Compound, Space group, Case, Functional, Remark, Result
amorphous In-Ga-Zn oxide (In:Ga:Zn = 3:2:1), -, "In atom (bonded to 6 O; 3.21 Å from the defect) at interstitial H (charge +1; as a hydroxyl; nearest metals Ga at 2.4 Å, Zn at 2.7 Å, In at 2.7 Å, Ga at 2.8 Å and In at 3.2 Å)", HSE06 on r2SCAN geometries, "such values missed their lab check, which had only other elements; a learned potential made the glass", ¹¹⁵In NQCC (C_Q) 350 MHz
clean Si0.5Ge0.5(001)-2×1, -, "band of the rock of SiH3 bonded to Si (2 modes per cell) at the reacting site after the step Si2H6(g) → Si2H5* + H* (at the two atoms of one dimer (bare Si and bare Si)), 2.5 nm² cell", r2SCAN+rVV10, the product may have lower forms, "lower end of the band's harmonic frequency range 498 1/cm; highest harmonic frequency in the band 518 1/cm; vibrational wavenumber (harmonic, probing field normal to the surface) 498 1/cm; IR frequency in the harmonic approximation, with the E-field along the surface 518 1/cm"
ordered Hf0.5Zr0.5O2, "Pc, #7", "C_O–Ta_Hf center, polar orthorhombic phase, Hf and Zr in alternate (001) planes, charge -3, at a 4-fold site of O, C1 symmetry, local vibrational mode: the only one", DFT-r2SCAN, "its lab check passed, but had no case like this", vibrational frequency in the harmonic approximation 853 1/cm; ω_harm (¹²C → ¹³C at the defect's C) 826 1/cm
"hexafluoroacetylacetone (enol) adsorbed on GaN(0001), with NH2 on three in four of the top Ga atoms and NH3 on the rest", -, "coverage 0.95 per nm², intact", r2SCAN+rVV10, "not checked against measurements; the slab has an unscreened polarization field; at best metastable, as a reacted form is lower in r2SCAN+rVV10", E_ads (negative for stable adsorption) -0.74 eV
"dicobalt hexacarbonyl tert-butylacetylene adsorbed on bare TiN(111), ending in Ti", -, "coverage 0.68 per nm², reacted: split into Co2C12H9O6 (on Ti) and H (on Ti), 1 C-H bond opened", r2SCAN+rVV10, this method missed its lab check; the slab's magnetism is unchecked; the slab's magnetism is probably much exaggerated; other products may be lower, reactive adsorption energy E_ads vs. gas-phase adsorbate (more negative = stronger binding) -14.95 eV
h-BN, "P6_3/mmc, #194", "Si_B–H_i center, at the measured lattice, charge +1, spin 1/2, about Cs symmetry, nucleus: N with 1 H at 1.03 Å, 2 B at 1.52 Å and 1 Si at 1.80 Å, 1.8 Å from the atom with the most spin", PBEsol on HSE06 geometries, this charge is never the stable one, ¹⁴N isotropic hyperfine coupling constant 36.8 MHz; ¹⁴N anisotropic hyperfine constant b (A∥ = a + 2b) 2.91 MHz; ¹⁴N nuclear quadrupole coupling constant 1.63 MHz; spin-up minus spin-down electron count in the atom's Voronoi cell 0.060 electrons
"4H-SiC(0001):OH, with a 1:1 ratio of OH to top-layer Si atoms", -, "ordered monolayer of the silanetriol C10H7F17O3Si (O-H* + R-Si(OH)3 → O-Si(OH)2R* + H2O, R = 1H,1H,2H,2H-perfluorodecyl), surface density 3.05 molecules per nm², 1 in each cell", rev-vdW-DF2, "this kind of calculation missed its lab check; on the hexagonally stacked one of this polytype's two terraces; such changes were mostly too negative; the silanes aren't cross-linked; the uncoated slab has two close forms, which differ in work function; the reference surface relaxed to a lower form", "work function shift relative to the uncoated surface, from the vacuum potential step in the absence of band bending 1.08 eV"
cubic Ag, "Fm-3m, #225", "unsupported (111) film with a thickness of 0.71 nm, made, 3-atomic-layer slab, ordered O adsorption on the top side at a coverage of 6.9 × 10¹⁴ atoms/cm², conduction along [10-1] at 300 K", PBEsol on rescaled r2SCAN geometries, not checked against measurements, G_ball/W 4.77 G₀/nm; area-specific ballistic conductance G_bal/A 0.527 ×10¹⁵ S/m²; area-normalized ballistic conductance relative to bulk 0.569; electrical conductivity normalized to the bulk value for the same constant relaxation time 0.299; G↑/(G↑ + G↓) in the ballistic limit (↑ = majority spin) 54 %; fraction of the adsorbate-free film's ballistic conductance along the same lattice direction 0.533
"clean Si(001)-2×1, strained by +1.5% in its plane", -, "reaction Ga (adatom) + Si (top layer) → Ga (top layer) + Si (adatom) (an adatom's exchange into the top layer), 2.44 nm² cell", rev-vdW-DF2//r2SCAN+rVV10, not checked against measurements; a bare dimer is flat rather than buckled in some state; its electronic state is in doubt; on this stretched face a flat dimer may be lower, activation energy (largest minimum-to-saddle rise) 1.35 eV; back-reaction barrier (largest minimum-to-saddle climb) 0.82 eV
the gas-phase abstraction Ru(cymene)(chd) + CH3 → Ru(cyclo[CH2CHCHCHCHCH])(cymene) + CH4, -, "chd: 1,3-cyclohexadiene, cymene: p-cymene", r2SCAN-D4//ωB97X-D3(BJ), the same calculation in ωB97M-V missed its lab check on transition metals' reaction enthalpies, enthalpy of reaction at 298 K -76.1 kJ mol⁻¹
macedonite (O3PbTi), -, Er substituting for Pb, DFT-HSE06, the host's gap is unsure; this method missed its lab check; 4f levels left out, (0/1+) charge transition level above the VBM 2.85 eV; (0/1+) charge transition level below the CBM 0.26 eV
beta-Ga2O3, "C2/m, #12", "Cl_O–Li_Ga center, charge 0, spin 1/2, on the Ga site with 4 O at a mean 1.84 Å and the O site with 3 Ga at a mean 1.91 Å, about C1 symmetry, nucleus: Ga with 4 O at 1.83 to 1.86 Å, 3.22 Å from the atom with the most spin", DFT-HSE06, the isotropic part lacks core polarization, A_iso(⁶⁹Ga) -18.6 MHz; axial hyperfine coupling constant b of ⁶⁹Ga (with A∥ = a + 2b) 0.57 MHz
gaseous Rh(SiH3)(CO)4, -, name: tetracarbonyl(silyl)rhodium, G0W0@ωB97X-D3(BJ)//ωB97X-D3(BJ), not checked against measurements, "ionization energy of occupied level 1, counted from the highest, degenerate levels grouped 8.9 eV; ionization energy of occupied level 2, counted from the highest, degenerate levels grouped 10.1 eV; ionization energy of occupied level 3, counted from the highest, degenerate levels grouped 10.8 eV; ionization energy of occupied level 4, counted from the highest, degenerate levels grouped 12.4 eV; ionization energy of occupied level 5, counted from the highest, degenerate levels grouped 15.7 eV; ionization energy of occupied level 6, counted from the highest, degenerate levels grouped 16.1 eV"
cubic Al2Pt, "Fm-3m, #225", substitutional vanadium impurity at the Pt site, PBEsol on r2SCAN geometries, not checked against measurements, "V impurity formation energy, referenced to bulk V and bulk Pt 4.62 eV"
Sc/V co-doped tetragonal HfO2 (P42/nmc) with 6.25% Sc and 6.25% V on the cation sites, -, "fully relaxed Hf28Sc2V2O64 supercell, one special quasi-random structure", DFT (LDA), "not checked against measurements; the tetragonal cell is distorted, and is tetragonal only on average; the cell is held, and may deform if free", average ion-clamped dielectric constant ε∞ 5.37
amorphous GaZnO_x (Ga/Zn = 5/1), -, "O atom (bonded to 3 Ga; 2.34 Å from the defect) at an O vacancy (charge +2; the missing O was bonded to 3 Ga; nearest metals Ga at 2.2 Å, Ga at 2.4 Å, Ga at 2.5 Å, Ga at 2.5 Å and Ga at 2.8 Å)", HSE06 on r2SCAN geometries, such values missed their lab check; a learned potential made the glass; includes a lasting rearrangement of the glass, ¹⁷O C_Q 6.69 MHz
bare anatase TiO2(101), -, "F atom (bonded to N; one of 3 alike) of intact adsorbed NF3, coverage 0.86 per nm²", r2SCAN ΔSCF on r2SCAN+rVV10 geometries, "not checked against measurements; at best metastable, as a reacted form is lower", "F 1s BE shift, initial-state part (reference: F bonded to N in gas-phase NF3) 0.72 eV"
regular Hf-O bond near the interface of HfO2 on Ge(001), -, "1.8 Å into the amorphous HfO2 from interface 1, the upper (001) face of Ge against HfO2, total charge 0, reaction: among the atoms of Hf-O + HF, a step that breaks O-Hf, O-Hf, O-Hf, O-Hf, Hf-O and O-H and forms O-Hf and O-H", r2SCAN + harmonic transition-state theory, "one path at one site in one model; a more direct path may be much lower; only H's modes are counted, with one too many at the saddle; no tunnelling; not checked against measurements", forward H/D kinetic isotope effect at 125 °C 1.7; forward H/D kinetic isotope effect at 400 °C 1.4; reverse H/D kinetic isotope effect at 125 °C 1.5; reverse H/D kinetic isotope effect at 400 °C 1.4
"oxidative addition of Si2H6 to Rh(hfac)(CO) in the gas phase, giving Rh(SiH3)2(hfac)(CO)", -, hfac: hexafluoroacetylacetonate, r2SCAN-D4//ωB97X-D3(BJ), the same calculation in ωB97M-V missed its lab check on transition metals' reaction enthalpies; the bond is only partly broken in the product, enthalpy of reaction at 298 K -228.7 kJ mol⁻¹
bare Ir(111), -, "O atom (in C5H7O2; bonded to C, and to Ir of the surface; O-C 1.26 Å, O-surface Ir 2.16 Å) of the adsorbed product of the step Cu(acac)2 → Cu(acac)* + acac*, coverage 0.98 per nm²", RPBE ΔSCF on r2SCAN+rVV10 geometries, not checked against measurements; the product may have lower forms, XPS chemical shift of O 1s vs. O bonded to 2 H in H2O(g) (adsorbate-free surface work function added) -3.57 eV
O2* splitting into 2 O* on Ru(10-15) precovered with 2.4 Me-amd per nm², -, "1.69 nm² cell, Me-amd: N,N'-dimethylacetamidinate", harmonic transition-state theory on RPBE//rev-vdW-DF2, any barrier to entering the layer is left out, "log10 of the reactive sticking probability at 300 °C, assuming no blocking by the layer 0.0"
H_O in a-InYO (In:Y = 5:1), -, averaged across sites, HISS + transition-state theory with r2SCAN prefactors, a learned potential made the glass; not checked against measurements; in r2SCAN it would probably ionise first at some sites, "order of magnitude (log10) of the per-second rate of the lowest-barrier H hop among the metals at 100 °C, charge state +1 -5.3; order of magnitude (log10) of the per-second rate of the lowest-barrier H hop among the metals at 250 °C, charge state +1 0.1; order of magnitude (log10) of the per-second rate of the lowest-barrier H hop among the metals at 400 °C, charge state +1 3.1"
gas-phase dissociative electron attachment e⁻ + TeCl(NEt2) → TeCl⁻ + NEt2, -, -, ωB97M-V//ωB97X-D3(BJ), not checked against measurements, thermochemical threshold at 0 K -0.40 eV
tin-doped GaSb (F-43m) with a dopant concentration of 5.5×10²⁰ atoms/cm³ (3.12% of the gallium replaced), -, "periodic dopant array, charge state q = 0, cell fixed to the undoped r2SCAN+rVV10 lattice, no SOC", LAK on r2SCAN geometries, the same calculation in HSE06 missed its lab check, "Burstein–Moss shift ΔEBM (undoped host, rigid bands, same electron concentration) 0.501 eV; optical mass m_opt of the unperturbed host bands filled to the same electron concentration 0.178 m_e; unscreened free-carrier plasma energy from rigid filling of the undoped host's conduction bands to the same electron concentration 2.06 eV"